1. ThLiCsSe₃ (Cmcm): r²SCAN+rVV10 net magnetic moment μ 0.00 μ_B/atom
2. Th₂Sb₂AsS (P4mm): r²SCAN+rVV10 theoretical density 8.77 g cm⁻³, E_hull (compound itself excluded from the hull) -7 meV per atom, energy of cohesion 5.48 eV atom⁻¹, DOS(E_F) 0.26 per eV per atom
3. BaMg2F6 (P4/mmm): r²SCAN+rVV10 volume per atom 14.3 Å^3/atom
4. La3SnN (Pm-3m): PBEsol phonon-limited resistivity along the most conductive direction at 300 K 39.81 μΩ·cm, ρ_max/ρ_min over crystal directions 1.00, phonon-limited electrical resistivity at 77 K from the Ziman formula 7.56 μΩ·cm, phonon-limited TCR at 300 K 0.36 % per K, electron mean free time in the Drude model at 300 K 7.3 fs, plasma frequency (PBEsol) 4.11 eV
5. WSm₂SiO₈ (I-4): r2SCAN (remark: without LO-TO splitting) highest phonon wavenumber at q = 0 (without LO–TO splitting) 940 cm^-1
6. Ta₄KO₉F₃ (P2₁3): HSE06 theoretical lowest direct bandgap 5.65 eV
7. Li6Mg5In4Cl20 (P21/c): r²SCAN+rVV10 net magnetic moment μ 0.00 μ_B/atom
8. NbNaO₂F₂ (Pc): r2SCAN net magnetic moment μ 0.00 μ_B/atom
9. cubic ZrBaO₃ (Pm-3m): PBEsol theoretical density 6.28 g cm⁻³; vs lab value: density = 6.26 g/cm³ (cubic, theoretical density)
10. NaCsAsH (P3m1): r²SCAN+rVV10 theoretical lowest direct bandgap 1.46 eV
11. Li10Hf2MoN8 (P21/m): r2SCAN net magnetic moment μ 0.00 μ_B/atom
12. Al₃Sc₅O₁₂ (Ia-3d): HSE06 theoretical lowest direct bandgap 5.56 eV
13. AlB₂ (P6/mmm): r2SCAN intrinsic resistivity at 300 K 4.0 μΩ·cm
14. WI₂F₆ (Fmm2): optB86b-vdW volume per atom 21.6 Å^3/atom
15. AgCaAsO₄ (Cmcm): r2SCAN electron DOS mass 0.39 m_e, lightest principal electron mass 0.30 m_e, heaviest principal electron mass 0.49 m_e, CB to CB+1 separation ΔE at the CBM k-point 2.92 eV, density of states effective mass of holes m_dh 4.12 m_e, hole effective mass in the lightest direction 0.99 m_e
16. Sn₂GaBr₅ (P2₁/c): HSE06 theoretical lowest direct bandgap 3.05 eV